Simulation summary

formula; space group; case; theory; result
monoclinic La-Mg-Zn compound La2Mg5Zn3; No. 5; using the La2Zn3Ag5 cell parameters; r²SCAN; density of states N(E) averaged over approximately EF ± 0.2 eV 0.618 states/eV per atom
cubic indium aluminum oxide (In6Al2O); No. 225; using the Sc6Al2O cell parameters; r²SCAN; "polycrystalline longitudinal sound velocity 4.172 km/s; transverse sound velocity vt of the polycrystalline aggregate 1.555 km/s; Debye temperature from elastic constants 196.2 K"
monoclinic CaFO; No. 12; ε_biax = +2.4% in the (001) plane; LDA; theoretical band gap Eg 3.48 eV
Mg4ZnS5; R3m; -0.75% uniaxial strain along [11-20]; r²SCAN; "harmonic mean of the directional hole effective masses 0.674 m_e; strain-induced change in total energy 0.264 meV per atom; σ_uniaxial (tensile > 0) -0.497 GPa"